Compound	Space group	System	Functional	Result
tetragonal O6Pb2SnZr	P4/mmm	-	r2SCANh	calculated minimum direct energy gap 3.578 eV
tetragonal BiInOTe	P4/nmm	fixed AgBiOTe cell	DFT (PBEsol)	average DOS within approximately ±0.2 eV of the Fermi level 0.443 states/eV per atom